First-principles data

Compound	Space group	System	Functional	Remark	Result	observed
Rb2CuIrF6	Fm-3m	-	HSE	-	calculated band gap 2.43 eV	-
Cs<sub>2</sub>SrI<sub>4</sub> (cesium strontium iodide)	I4/mmm	-	r²SCAN+rVV10	-	formation energy -1.82 eV/atom	-
potassium trichloride (KCl<sub>3</sub>)	Pnma	-	r²SCAN	-	electronic permittivity by r2SCAN 3.21	-
CsInTiCl<sub>6</sub> (cesium indium titanium chloride)	F-43m	-	rev-vdW-DF2	-	volume 34.4 Å³/atom	-
Gd<sub>2</sub>Mo<sub>2</sub>C<sub>3</sub> (gadolinium molybdenum carbide)	C2/m	-	r²SCAN	-	formation energy -0.38 eV/atom	-
LaPaN<sub>2</sub>Se	Cm	-	r²SCAN+rVV10	-	formation energy -2.08 eV/atom	-
Ti3O4	I4/mmm	compare: mixture	RPBE against the same mixture	-	energy in RPBE above the mixture of its competing phases 39 meV per atom	-
Sr<sub>2</sub>SBr<sub>2</sub>	P-3m1	-	HSE	-	calculated least direct gap 4.99 eV	-
Na<sub>4</sub>Ba<sub>2</sub>O (sodium barium oxide)	P-3m1	-	r²SCAN+rVV10	-	formation energy -0.73 eV/atom	-
Mg<sub>2</sub>Ti<sub>4</sub>C<sub>3</sub>O<sub>3</sub>	P-3m1	-	GGA-PBEsol	-	magnetic moment 0.00 μB/atom	-
La4AsP3	Pm-3m	temperature: 300, doping: 20	a relaxation time of 10 fs in r²SCAN with spin-orbit coupling	-	peak power factor with electrons at 300 K for 10 fs 7.7 μW/(cm K²); peak power factor with holes at 300 K for 10 fs 6.8 μW/(cm K²)	-
Sr3PbSe4	I4/mmm	-	r²SCAN+rVV10	or more	hole mass in the heaviest direction 50 mₑ	-
YHf2H6	I4/mmm	-	r²SCAN	-	formation energy -0.62 eV/atom	-
antifluorite potassium telluride	-	-	r²SCAN	-	density 2.50 g/cm³; energy above competing phases -179 meV/atom; cohesive energy 2.55 eV/atom	density 2.52 g/cm³ (fluorite, pycnometric), cohesive energy 2.52 eV per atom (heats of formation)
Li-Sr-Pt compound LiSrPt	Pnma	-	r²SCAN	-	density 7.12 g/cm³; energy above competing phases 18 meV/atom; cohesive energy 3.66 eV/atom; states at Fermi level 0.38 per eV per atom	-
BaSbS2F	Pc	-	r²SCAN+rVV10	-	magnetic moment 0.00 μB/atom	-